DFT results

| crystal | system | theory | remark | result |
|---|---|---|---|---|
| otherwise H-covered Si0.5Ge0.5(001)-2×1, strained to the lattice of Si (−2.0%) | reaction Ge2H6(g) → GeH3* + GeH3* (dissociative adsorption; GeH3 goes to the Si atom and GeH3 to the Ge atom) at the two atoms of one dimer (bare Si and bare Ge), 2.36 nm² cell | r2SCAN+rVV10 | not checked against measurements; one random arrangement of the alloy | precursor-state adsorption energy before reaction (negative = bound) -0.63 eV; best-site reaction energy, separated reactants to product (best of the sites found) -2.36 eV |
| hydroxylated rutile SnO2(110), with 4.7 terminal OH and 4.7 bridging OH per nm², after replacing 2.3 OH per nm² by Cl | 1.29 nm^2 surface supercell | HSE06//r2SCAN+rVV10 | sensitive to the slab's thickness | valence band maximum of the slab's upper half relative to vacuum -8.27 eV; conduction band edge of the slab's upper half on the absolute (vacuum) scale -5.51 eV |
| unimolecular decomposition MoBr(CO)⁻ → Br⁻ + Mo(CO) in vacuum | - | ωB97M-V//ωB97X-D3(BJ) | not checked against measurements | reaction energy for dissociation at 0 K 2.39 eV |
| MFM capacitor at 0 V (ferroelectric: tetragonal P4mm KNbO3 (001), both electrodes: Al (001)) | 17 cation planes thick, ending in KO, fcc Al strained to fit the film, abrupt single-domain model, at the interface that the polarization points away from | r2SCAN+rVV10 | not checked against measurements; an electrode reconstructed | areal density of O(film)–Al(electrode) contacts 6.3 per nm²; min. contact length (film O to electrode Al) 1.74 Å; average O–Al contact length (O in the film, Al in the electrode) 1.74 Å; areal density of K(film)–Al(electrode) contacts 31.7 per nm²; min. contact length (film K to electrode Al) 3.19 Å; average K–Al contact length (K in the film, Al in the electrode) 3.41 Å |
| polar Pca2_1 Hf0.5Zr0.5O2(001) slab between the (110) faces of two molybdenum electrodes shorted together | 8 cation planes thick, ordered alloy, bcc Mo strained to fit the film, abrupt single-domain model, polarization counted from cubic fluorite, with Ta in place of all the outermost cations and 1/2 O added for each outermost cation at its top interface, polarized away from the top interface, at the interface that the polarization points toward | r2SCAN+rVV10 | not checked against measurements; the film reconstructed here | out-of-plane separation Δz between the film's outermost cations and the electrode's terminating plane 2.56 Å; intralayer buckling of the electrode's 1st layer 0.37 Å; electrode Bader charge (half nearest the interface) 0.54 e/nm²; average Bader charge of the film's outermost O atoms -1.25 e; maximum O–cation rumpling at the film's termination (positive for O outward) 1.23 Å |
| amorphous Ga-Zn-O with Ga:Zn = 5:1 | 12 O atoms (those within 4 Å of the defect) at an O vacancy (charge +2; the missing O was bonded to 3 Ga and 1 Zn; nearest metals Ga at 2.1 Å, Ga at 2.3 Å, Ga at 2.8 Å, Zn at 2.9 Å and Ga at 3.1 Å) | r2SCAN | not checked against measurements; a learned potential made the glass; includes a lasting rearrangement of the glass; without the cell's charged background, about 0.2 eV higher per unit of positive charge | mean initial-state ΔE_B(O 1s) relative to the same atoms with no defect 0.34 eV |
| InGaZnO4 in the amorphous state | O atom (bonded to 3 In and 1 Ga; 3.23 Å from the defect) at an O vacancy holding one H (charge -1; as H on metal; the missing O was bonded to 1 In, 1 Ga and 1 Zn; nearest metals In at 1.9 Å, Ga at 2.1 Å, Zn at 2.1 Å, Ga at 2.8 Å and Ga at 3.2 Å) | r2SCAN | such values missed their lab check; a learned potential made the glass; it may ionize in a larger cell; metals trap two of the electrons, and in HSE06 such forms are almost never as stable as charge +1 | ¹⁷O quadrupole coupling constant (C_Q) 2.34 MHz; EFG asymmetry parameter η 0.58 |
| amorphous In-Zn-O with In:Zn = 1:1 | Zn atom (neighbours O at 1.95, 1.97, 1.97 and 2.21 Å; H at 1.83 Å; nearest metal Zn at 2.83 Å; 1.83 Å from the defect) at interstitial H (charge 0; as H on metal; nearest metals Zn at 1.8 Å, Zn at 1.8 Å, In at 2.9 Å, In at 3.0 Å and Zn at 3.2 Å) | r2SCAN | a learned potential made the glass; the structure isn't a minimum in HSE06; the isotropic part lacks core polarization; this form is never the stable one in HSE06 | isotropic HFCC of ⁶⁷Zn -40.4 MHz; principal value of A(⁶⁷Zn) with the smallest magnitude -25.7 MHz; principal value of A(⁶⁷Zn) with the second-largest magnitude -43.8 MHz; ⁶⁷Zn hyperfine coupling A_zz (largest-magnitude principal value) -51.7 MHz |
| Ta on Si sites of the (011) twin boundary in the C54 polymorph of TiSi2 | 0.88 at./nm² of solute, a < b < c | LAK + Landauer transport | the same calculation in r2SCAN missed its lab check on pure metals' clean boundaries; may not be converged | solute-induced increase in specific grain boundary resistance 0.265 fΩ m²; RA 1.08 fΩ m²; average reflection probability R 39.9 %; area-normalised Landauer conductance, G/A 0.3697 ×10¹⁵ S/m² |
| initially bare wurtzite ZnO(10-10), after adsorbing 6.0 H per nm² | 1.34 nm² cell | r2SCAN+rVV10 | from a provisional projection | mean ICOHP for H-O pairs where the added H binds to 1 O -9.23 eV; mean ICOBI per H–O bond, added H with 1 O neighbours 0.77 |
| wet-etch step in which HF in water breaks the Si-C bond of the SiC or SiCO model cluster Si(OH)2F-CH2SiH3 | with 3 extra explicit water molecules and 1 M etchant, via an associative route other than the lowest route identified | LC-ωPBE-D3(BJ)/SMD//B3LYP-D4 | this method missed its lab check | effective activation Gibbs energy at 25 °C (maximum rise above the lowest preceding minimum, reactants included) 156.7 kJ mol⁻¹ |
| AlH2Cp adsorbed on Al-terminated γ-TiAl(110) | - | rev-vdW-DF2 | this method missed its lab check on binding energies; a bond is so stretched that an adsorbate may be little more than its pieces; some starts fell apart, so it may be short-lived | G_ads (harmonic), 10 Pa, 200 °C -0.89 eV; G_ads (harmonic), 10 Pa, 300 °C -0.62 eV; G_ads (harmonic), 10 Pa, 400 °C -0.34 eV |